r2SCAN+rVV10 run on NbRb2I6 (space group #12) finished: sizes of spin moments (with spin-orbit coupling, Nb) = 0.77 μB
r²SCAN run on Sr2Pd5Sn4 (space group Fmmm) finished: interband ε2 (0.5 eV) = 66, interband ε2 (0.75 eV) = 48, interband ε2 (1 eV) = 33, interband ε2 (1.25 eV) = 22, interband ε2 (1.5 eV) = 13, interband ε2 (2 eV) = 10